First-principles data

| Formula | Symmetry | System | Method | Remark | Result |
|---|---|---|---|---|---|
| CH3CH(CH3)OH(ads) on Cu(111) | - | - | rev-vdW-DF2 | this method missed its lab check on binding energies | harmonic Gibbs free energy of adsorption at 10 Pa and 200 °C 0.66 eV; harmonic Gibbs free energy of adsorption at 10 Pa and 300 °C 0.89 eV; harmonic Gibbs free energy of adsorption at 10 Pa and 400 °C 1.13 eV |
| ZnCaSi | P63/mmc | r²SCAN geometry | DFT-PBEsol | - | ballistic conductance per unit area across the (0001) plane 0.126 ×10¹⁵ S/m²; ballistic conductance per unit area across the (10-10) plane 0.123 ×10¹⁵ S/m²; ballistic conductance per unit area across the (11-20) plane 0.124 ×10¹⁵ S/m²; ballistic conductance per unit area across the (10-11) plane 0.126 ×10¹⁵ S/m² |
| Ni | Fm-3m | Os_Ni at the 1/2⟨110⟩ edge dislocation, Burgers vector b = 1/2⟨110⟩, ξ = ⟨112⟩, glide on (111), linear defect density of 1 per 8.7 Å | RPBE | - | Os nearest-neighbour distance at the dislocation core 2.51 Å; Loewdin partial charge of the osmium atom at the dislocation core -0.16 e; Hirshfeld magnetic moment of Os at the dislocation core 0.53 Bohr magnetons; lowest-energy site to core center distance 5.1 Å; Voronoi excess volume of its most favourable core site before segregation 4.3 % |
| Ge(100)-(2×1), with one H on each dimer atom | - | reaction Ge-H* + GeH4 → Ge-GeH3* + H2, 1.28 nm² cell, gas at 10 Pa | transition-state theory on optB88-vdW//r2SCAN+rVV10 | not checked against measurements; other bonds change too | decadic logarithm of the rate constant for release of the gaseous product from the surface in s⁻¹ at 250 °C 12.1 |
| 4H-SiC | - | N interstitial defect adjacent to a H interstitial defect, 4H polytype, charge 0, Cs symmetry, local vibrational mode: the highest of 8, mainly a stretch of C-H | DFT (r2SCAN) | - | anharmonic fundamental wavenumber without mode coupling 2822 1/cm; first overtone ν_02 (anharmonic) 5500 1/cm; ν_anh(0→1) with D replacing H 2093 1/cm; frequency ratio r = ω_H/ω_D including anharmonicity 1.348; relative anharmonic shift from the harmonic wavenumber -4.8 % |
| α-cristobalite SiO2(101) surface with 4.9 single silanol groups per nm² | - | Si atom (in C3H10NOSi; bonded to O, N and C, and to O of the surface) of the adsorbed product of the step O-SiMe2(NMe2)* + H2O → O-SiMe(NMe2)(OH)* + CH4 (earlier: SiMe2(NMe2)2 binds at O-H and loses NMe2 as HNMe2), coverage 0.61 × 10¹⁴ cm⁻² | r2SCAN on r2SCAN+rVV10 geometries | the product may have lower forms | ground-state q_Bader(Si) 3.07 e; Bader charge of Si with the core hole (hole charge included) 2.92 e; gain in QTAIM electron population of the adsorbate due to the core hole (exaggerates the charge transfer) 0.21 |
| clean Si(001)-2×1 | - | band of the scissor of AsH2 bonded to Si (one mode per cell) at the reacting site after the step AsH3(g) → AsH2* + H* (at the two atoms of one dimer (bare Si and bare Si)), 2.4 nm² cell | r2SCAN+rVV10 | the product may have lower forms | ω_harm 970 1/cm; vibrational wavenumber in the harmonic approximation with hydrogen exchanged for deuterium 690 1/cm |
| amorphous WO3 slab with a surface OH density of 4.1 per nm², modeling the native oxide on tungsten | - | reaction Ru(tmm)(CO)3 → Ru(tmm)(CO)2* + CO (Ru(tmm)(CO)3 = tricarbonyl(trimethylenemethane)ruthenium) at a full inhibitor layer of acetic acid (bound by AcOH + OH* → C2H3O2* + H2O; 3.4 per nm²), A = 1.46 nm² per cell | r2SCAN+rVV10 | not checked against measurements; from a constrained structure, not a true saddle; one patch of a glass that a learned potential made | ΔE‡ relative to the separated reactants 0.95 eV; activation barrier relative to the adsorbed state 1.73 eV; change in transition-state energy due to the inhibitor (inhibited − uninhibited, most favorable site on each) 0.01 eV |